Simulation summary

- gaseous Y(OH)2, name: dihydroxoyttrium: binary-encounter-Bethe (BEB) theory on Hartree-Fock orbitals with an ωB97M-V threshold (remark: not checked against measurements; Hartree-Fock's electronic state may differ from DFT's) total electron ionization cross section at 50 eV 8.22 Å², total electron ionization cross section at 70 eV 8.52 Å², total electron ionization cross section at 100 eV 8.28 Å², total electron ionization cross section at 200 eV 6.68 Å², total electron ionization cross section at 500 eV 4.02 Å², total electron ionization cross section at 1000 eV 2.46 Å²
- gaseous Fe(CO)4, name: tetracarbonyliron: binary-encounter-Bethe (BEB) theory on Hartree-Fock orbitals with an ωB97M-V threshold (remark: not checked against measurements; Hartree-Fock's electronic state may differ from DFT's; a ground state's spin is unsure) total electron ionization cross section at 50 eV 10.5 Å², total electron ionization cross section at 70 eV 12.0 Å², total electron ionization cross section at 100 eV 12.6 Å², total electron ionization cross section at 200 eV 11.3 Å², total electron ionization cross section at 500 eV 7.35 Å², total electron ionization cross section at 1000 eV 4.66 Å²
- gaseous Ni(iPr-amd), name: (N,N'-diisopropylacetamidinato)nickel: binary-encounter-Bethe (BEB) theory on Hartree-Fock orbitals with an ωB97M-V threshold (remark: not checked against measurements; Hartree-Fock's electronic state may differ from DFT's) total electron ionization cross section at 50 eV 25.1 Å², total electron ionization cross section at 70 eV 27.3 Å², total electron ionization cross section at 100 eV 27.2 Å², total electron ionization cross section at 200 eV 22.6 Å², total electron ionization cross section at 500 eV 13.9 Å², total electron ionization cross section at 1000 eV 8.61 Å²
- gaseous AlMe2(PH3), name: dimethyl(phosphine)aluminium: binary-encounter-Bethe (BEB) theory on Hartree-Fock orbitals with an ωB97M-V threshold (remark: not checked against measurements) total electron ionization cross section at 50 eV 14.7 Å², total electron ionization cross section at 70 eV 14.8 Å², total electron ionization cross section at 100 eV 13.8 Å², total electron ionization cross section at 200 eV 10.3 Å², total electron ionization cross section at 500 eV 5.75 Å², total electron ionization cross section at 1000 eV 3.42 Å²
- gaseous Cu(CO)3, name: tricarbonylcopper: binary-encounter-Bethe (BEB) theory on Hartree-Fock orbitals with an ωB97M-V threshold (remark: not checked against measurements; Hartree-Fock's electronic state may differ from DFT's) total electron ionization cross section at 50 eV 8.75 Å², total electron ionization cross section at 70 eV 9.92 Å², total electron ionization cross section at 100 eV 10.4 Å², total electron ionization cross section at 200 eV 9.33 Å², total electron ionization cross section at 500 eV 6.23 Å², total electron ionization cross section at 1000 eV 4.02 Å²
- gaseous Hf(NMe2)3(OiPr), name: tris(dimethylamido)(isopropoxo)hafnium: binary-encounter-Bethe (BEB) theory on Hartree-Fock orbitals with an ωB97M-V threshold (remark: not checked against measurements; Hartree-Fock's electronic state may differ from DFT's) total electron ionization cross section at 50 eV 33.9 Å², total electron ionization cross section at 70 eV 36.4 Å², total electron ionization cross section at 100 eV 35.8 Å², total electron ionization cross section at 200 eV 28.8 Å², total electron ionization cross section at 500 eV 17.0 Å², total electron ionization cross section at 1000 eV 10.3 Å²
- gaseous Li(Me-amd), name: (N,N'-dimethylacetamidinato)lithium: binary-encounter-Bethe (BEB) theory on Hartree-Fock orbitals with an ωB97M-V threshold (remark: not checked against measurements) total electron ionization cross section at 50 eV 15.9 Å², total electron ionization cross section at 70 eV 16.7 Å², total electron ionization cross section at 100 eV 16.3 Å², total electron ionization cross section at 200 eV 12.9 Å², total electron ionization cross section at 500 eV 7.53 Å², total electron ionization cross section at 1000 eV 4.56 Å²
- gaseous RuMe3, name: trimethylruthenium: binary-encounter-Bethe (BEB) theory on Hartree-Fock orbitals with an ωB97M-V threshold (remark: not checked against measurements; Hartree-Fock's electronic state may differ from DFT's) total electron ionization cross section at 50 eV 14.4 Å², total electron ionization cross section at 70 eV 15.1 Å², total electron ionization cross section at 100 eV 14.7 Å², total electron ionization cross section at 200 eV 11.7 Å², total electron ionization cross section at 500 eV 6.86 Å², total electron ionization cross section at 1000 eV 4.17 Å²
- gaseous HfF2(NMe2), name: (dimethylamido)difluorohafnium: binary-encounter-Bethe (BEB) theory on Hartree-Fock orbitals with an ωB97M-V threshold (remark: not checked against measurements; Hartree-Fock's electronic state may differ from DFT's) total electron ionization cross section at 50 eV 11.8 Å², total electron ionization cross section at 70 eV 12.9 Å², total electron ionization cross section at 100 eV 13.0 Å², total electron ionization cross section at 200 eV 10.9 Å², total electron ionization cross section at 500 eV 6.69 Å², total electron ionization cross section at 1000 eV 4.14 Å²
- gaseous Co(CO)2(NO)(NCMe), name: (acetonitrile)dicarbonyl(nitrosyl)cobalt: binary-encounter-Bethe (BEB) theory on Hartree-Fock orbitals with an ωB97M-V threshold (remark: not checked against measurements; its ionization threshold is unsure; Hartree-Fock's electronic state may differ from DFT's; spin-contaminated) total electron ionization cross section at 50 eV 13.3 Å², total electron ionization cross section at 70 eV 15.1 Å², total electron ionization cross section at 100 eV 15.8 Å², total electron ionization cross section at 200 eV 13.9 Å², total electron ionization cross section at 500 eV 8.98 Å², total electron ionization cross section at 1000 eV 5.67 Å²
- gaseous InMe(CF3), name: methyl(trifluoromethyl)indium: binary-encounter-Bethe (BEB) theory on Hartree-Fock orbitals with an ωB97M-V threshold (remark: not checked against measurements) total electron ionization cross section at 50 eV 9.39 Å², total electron ionization cross section at 70 eV 10.6 Å², total electron ionization cross section at 100 eV 10.9 Å², total electron ionization cross section at 200 eV 9.59 Å², total electron ionization cross section at 500 eV 6.18 Å², total electron ionization cross section at 1000 eV 3.91 Å²
- gaseous Fe(C6H6), name: (benzene)iron: binary-encounter-Bethe (BEB) theory on Hartree-Fock orbitals with an ωB97M-V threshold (remark: not checked against measurements; Hartree-Fock's electronic state may differ from DFT's; spin-contaminated) total electron ionization cross section at 50 eV 16.3 Å², total electron ionization cross section at 70 eV 17.2 Å², total electron ionization cross section at 100 eV 16.8 Å², total electron ionization cross section at 200 eV 13.6 Å², total electron ionization cross section at 500 eV 8.17 Å², total electron ionization cross section at 1000 eV 5.03 Å²
- gaseous Cr(PF3)2, name: bis(trifluorophosphine)chromium: binary-encounter-Bethe (BEB) theory on Hartree-Fock orbitals with an ωB97M-V threshold (remark: not checked against measurements; Hartree-Fock's electronic state may differ from DFT's) total electron ionization cross section at 50 eV 11.3 Å², total electron ionization cross section at 70 eV 13.1 Å², total electron ionization cross section at 100 eV 13.8 Å², total electron ionization cross section at 200 eV 12.6 Å², total electron ionization cross section at 500 eV 8.30 Å², total electron ionization cross section at 1000 eV 5.29 Å²
- gaseous MoO2(Me-amd), name: (N,N'-dimethylacetamidinato)dioxomolybdenum: binary-encounter-Bethe (BEB) theory on Hartree-Fock orbitals with an ωB97M-V threshold (remark: not checked against measurements; Hartree-Fock's electronic state may differ from DFT's) total electron ionization cross section at 50 eV 17.8 Å², total electron ionization cross section at 70 eV 19.5 Å², total electron ionization cross section at 100 eV 19.6 Å², total electron ionization cross section at 200 eV 16.2 Å², total electron ionization cross section at 500 eV 9.87 Å², total electron ionization cross section at 1000 eV 6.07 Å²
- gaseous B(vinyl)2, name: divinylboron: binary-encounter-Bethe (BEB) theory on Hartree-Fock orbitals with an ωB97M-V threshold (remark: not checked against measurements) total electron ionization cross section at 50 eV 11.3 Å², total electron ionization cross section at 70 eV 11.8 Å², total electron ionization cross section at 100 eV 11.3 Å², total electron ionization cross section at 200 eV 8.80 Å², total electron ionization cross section at 500 eV 5.09 Å², total electron ionization cross section at 1000 eV 3.07 Å²
- gaseous MoH(CO)4, name: tetracarbonylhydridomolybdenum: binary-encounter-Bethe (BEB) theory on Hartree-Fock orbitals with an ωB97M-V threshold (remark: not checked against measurements; its ionization threshold is unsure; Hartree-Fock's electronic state may differ from DFT's) total electron ionization cross section at 50 eV 14.1 Å², total electron ionization cross section at 70 eV 15.5 Å², total electron ionization cross section at 100 eV 15.7 Å², total electron ionization cross section at 200 eV 13.3 Å², total electron ionization cross section at 500 eV 8.19 Å², total electron ionization cross section at 1000 eV 5.07 Å²